Simulation summary

DFT-r2SCAN gives an O atom (bonded to 1 In and 3 Zn; 3.94 Å from the defect) at interstitial H (charge -1; as H on metal; nearest metals Ga at 1.8 Å, In at 1.9 Å, Ga at 2.6 Å, In at 2.8 Å and Zn at 3.5 Å) in amorphous InGaZnO4 (cooled at 3 K/ps) (remark: not checked against measurements; a learned potential made the glass; usually not the lowest form at this charge; includes a lasting rearrangement of the glass; without the cell's charged background, about 0.2 eV higher per unit of positive charge; with the core hole its sign may differ) an initial-state O 1s core-level binding energy shift relative to the O average in the defect-free film of -0.36 eV and an initial-state ΔBE(O 1s) vs. the same atom without the defect of -0.03 eV.
DFT-r2SCAN predicts that an O atom (bonded to 1 In, 2 Ga and 1 Zn; 2.83 Å from the defect) at an O vacancy (charge +2; the missing O was bonded to 2 Ga and 1 Zn; nearest metals Ga at 2.1 Å, Ga at 2.4 Å, Ga at 2.8 Å, Ga at 3.0 Å and Zn at 3.2 Å) in amorphous phase of In-Ga-Zn-O with 1:4:1 cation stoichiometry (remark: not checked against measurements; a learned potential made the glass; without the cell's charged background, about 0.2 eV higher per unit of positive charge; with the core hole its sign may differ) has an initial-state O 1s core-level binding energy shift relative to the O average in the defect-free film of 1.09 eV and an initial-state ΔBE(O 1s) vs. the same atom without the defect of 0.07 eV.
DFT-r2SCAN predicts that an O atom (bonded to 1 In, 1 Ga and 2 Zn; 3.78 Å from the defect) at an O vacancy with one H 3.3 Å away (charge -1; as H on metal; the missing O was bonded to 2 Ga and 1 Zn; the metals nearest to the vacant site are In at 1.5 Å, Ga at 1.8 Å, Zn at 2.1 Å, In at 3.2 Å and Ga at 3.3 Å) in amorphous phase of In-Ga-Zn-O with 1:2:1 cation stoichiometry (remark: not checked against measurements; a learned potential made the glass; metals trap two of the electrons, and in HSE06 such forms are almost never as stable as charge +1; without the cell's charged background, about 0.2 eV higher per unit of positive charge; with the core hole its sign may differ) has an initial-state O 1s core-level binding energy shift relative to the O average in the defect-free film of -0.16 eV and an initial-state ΔBE(O 1s) vs. the same atom without the defect of -0.04 eV.
DFT-r2SCAN predicts that an O atom (of a hydroxyl; neighbours Ga at 1.98 Å (which has 5 O), Zn at 1.98 Å (4 O), Zn at 2.00 Å (4 O); H at 1.019 Å; 1.02 Å from the defect) at interstitial H (charge +1; as a hydroxyl; nearest metals Zn at 2.3 Å, Ga at 2.3 Å, Zn at 2.4 Å, Ga at 2.6 Å and Ga at 2.6 Å) in a-Ga-Zn-O (cation ratio Ga:Zn = 1:1) (remark: not checked against measurements; a learned potential made the glass; without the cell's charged background, about 0.2 eV higher per unit of positive charge; with the core hole its sign may differ) has an initial-state O 1s core-level binding energy shift relative to the O average in the defect-free film of 0.51 eV and an initial-state ΔBE(O 1s) vs. the same atom without the defect of 0.87 eV.
DFT-r2SCAN predicts that an O atom (bonded to 3 Ga; 2.87 Å from the defect) at interstitial H (charge -1; as a hydroxyl; nearest metals Ga at 2.4 Å, Ga at 2.5 Å, Ga at 2.8 Å, Ga at 3.0 Å and Ga at 3.2 Å) in amorphous Ga-Zn oxide (Ga:Zn = 5:1) (remark: not checked against measurements; a learned potential made the glass; metals trap two of the electrons; includes a lasting rearrangement of the glass; without the cell's charged background, about 0.2 eV higher per unit of positive charge; with the core hole its sign may differ) has an initial-state O 1s core-level binding energy shift relative to the O average in the defect-free film of 0.17 eV and an initial-state ΔBE(O 1s) vs. the same atom without the defect of -0.10 eV.
DFT-r2SCAN gives an O atom (bonded to 3 Ga; 3.62 Å from the defect) at interstitial H (charge -1; as a hydroxyl; nearest metals Ga at 2.4 Å, Ga at 2.5 Å, In at 2.6 Å, Ga at 3.0 Å and Ga at 3.1 Å) in a-In-Ga-O (cation ratio In:Ga = 1:5) (remark: not checked against measurements; a learned potential made the glass; metals trap two of the electrons, and in HSE06 such forms are almost never as stable as charge +1; without the cell's charged background, about 0.2 eV higher per unit of positive charge; with the core hole its sign may differ) an initial-state O 1s core-level binding energy shift relative to the O average in the defect-free film of -0.55 eV and an initial-state ΔBE(O 1s) vs. the same atom without the defect of -0.38 eV.
DFT-r2SCAN predicts that an O atom (bonded to 3 In and 1 Ga; to 2 In and 1 Ga without the defect; 3.09 Å from the defect) at an O vacancy holding one H (charge +1; as H on metal; the missing O was bonded to 1 In and 2 Ga; nearest metals In at 1.6 Å, Ga at 1.9 Å, Ga at 3.2 Å, In at 3.2 Å and Ga at 3.3 Å) in a-In-Ga-O (cation ratio In:Ga = 2:1) (remark: not checked against measurements; a learned potential made the glass; includes a lasting rearrangement of the glass; without the cell's charged background, about 0.2 eV higher per unit of positive charge; with the core hole its sign may differ) has an initial-state O 1s core-level binding energy shift relative to the O average in the defect-free film of 0.09 eV and an initial-state ΔBE(O 1s) vs. the same atom without the defect of 0.05 eV.
DFT-r2SCAN gives an O atom (bonded to 4 Zn; 2.89 Å from the defect) at an O vacancy with one H 3.6 Å away (charge -1; as H on metal; the missing O was bonded to 4 Zn; the metals nearest to the vacant site are Zn at 1.6 Å, In at 1.6 Å, Zn at 1.9 Å, Zn at 3.3 Å and Zn at 3.5 Å) in amorphous phase of In-Ga-Zn-O with 1:3:6 cation stoichiometry (remark: not checked against measurements; a learned potential made the glass; metals trap two of the electrons, and in HSE06 such forms are almost never as stable as charge +1; without the cell's charged background, about 0.2 eV higher per unit of positive charge; with the core hole its sign may differ) an initial-state O 1s core-level binding energy shift relative to the O average in the defect-free film of 0.31 eV and an initial-state ΔBE(O 1s) vs. the same atom without the defect of 0.22 eV.
DFT-r2SCAN gives an O atom (bonded to 2 Ga and 1 Zn; 3.13 Å from the defect) at interstitial H (charge -1; as a hydroxyl; nearest metals Ga at 2.4 Å, Zn at 2.5 Å, Zn at 3.1 Å, Ga at 3.1 Å and Zn at 3.2 Å) in a-Ga-Zn-O (cation ratio Ga:Zn = 2:1) (remark: not checked against measurements; a learned potential made the glass; it may ionize in a larger cell; metals trap two of the electrons; without the cell's charged background, about 0.2 eV higher per unit of positive charge; with the core hole its sign may differ) an initial-state O 1s core-level binding energy shift relative to the O average in the defect-free film of -0.16 eV and an initial-state ΔBE(O 1s) vs. the same atom without the defect of 0.28 eV.
DFT-r2SCAN predicts that an O atom (bonded to 2 In and 2 Zn; 3.80 Å from the defect) at an O vacancy (charge +2; the missing O was bonded to 3 In and 1 Zn; nearest metals In at 2.3 Å, Zn at 2.4 Å, In at 2.7 Å, In at 2.8 Å and In at 3.0 Å) in a-In-Zn-O (cation ratio In:Zn = 2:1) (remark: not checked against measurements; a learned potential made the glass; includes a lasting rearrangement of the glass; without the cell's charged background, about 0.2 eV higher per unit of positive charge; with the core hole its sign may differ) has an initial-state O 1s core-level binding energy shift relative to the O average in the defect-free film of 0.30 eV and an initial-state ΔBE(O 1s) vs. the same atom without the defect of 0.08 eV.
DFT-r2SCAN gives an O atom (bonded to 1 In and 2 Ga; 2.82 Å from the defect) at interstitial H (charge -1; as H on metal; nearest metals Ga at 1.6 Å, In at 2.5 Å, Ga at 2.7 Å, Ga at 2.8 Å and In at 3.5 Å) in amorphous In-Ga oxide (In:Ga = 1:2) (remark: not checked against measurements; a learned potential made the glass; usually not the lowest form at this charge; includes a lasting rearrangement of the glass; without the cell's charged background, about 0.2 eV higher per unit of positive charge; with the core hole its sign may differ) an initial-state O 1s core-level binding energy shift relative to the O average in the defect-free film of -0.35 eV and an initial-state ΔBE(O 1s) vs. the same atom without the defect of -0.04 eV.
DFT-r2SCAN gives an O atom (bonded to 2 In, 1 Ga and 1 Zn; to 1 In, 1 Ga and 1 Zn without the defect; 3.75 Å from the defect) at an O vacancy holding one H (charge +1; as H on metal; the missing O was bonded to 1 Ga and 2 Zn; nearest metals Ga at 1.8 Å, Zn at 1.9 Å, Zn at 2.1 Å, Zn at 2.9 Å and Ga at 3.3 Å) in amorphous phase of In-Ga-Zn-O with 2:1:3 cation stoichiometry (remark: not checked against measurements; a learned potential made the glass; without the cell's charged background, about 0.2 eV higher per unit of positive charge; with the core hole its sign may differ) an initial-state O 1s core-level binding energy shift relative to the O average in the defect-free film of 0.08 eV and an initial-state ΔBE(O 1s) vs. the same atom without the defect of 0.07 eV.
DFT-r2SCAN gives an O atom (bonded to 1 Ga and 3 Zn; 2.48 Å from the defect) at an O vacancy (charge 0; the missing O was bonded to 1 Ga and 2 Zn; nearest metals Zn at 1.3 Å, Ga at 1.6 Å, Zn at 2.2 Å, Zn at 3.4 Å and Ga at 3.4 Å) in a-Ga-Zn-O (cation ratio Ga:Zn = 1:2) (remark: not checked against measurements; a learned potential made the glass; with the core hole its sign may differ) an initial-state O 1s core-level binding energy shift relative to the O average in the defect-free film of 0.09 eV and an initial-state ΔBE(O 1s) vs. the same atom without the defect of 0.43 eV.
DFT-r2SCAN gives an O atom (bonded to 1 In and 3 Zn; 3.09 Å from the defect) at two interstitial H from a split H2 (charge 0; as one H on metal and a hydroxyl; the metals nearest to either H are Zn at 1.6 Å, Zn at 1.7 Å, Zn at 2.5 Å, Zn at 2.5 Å and In at 2.7 Å) in amorphous In-Zn oxide (In:Zn = 1:3) (remark: not checked against measurements; a learned potential made the glass; includes a lasting rearrangement of the glass; with the core hole its sign may differ) an initial-state O 1s core-level binding energy shift relative to the O average in the defect-free film of -0.07 eV and an initial-state ΔBE(O 1s) vs. the same atom without the defect of 0.17 eV.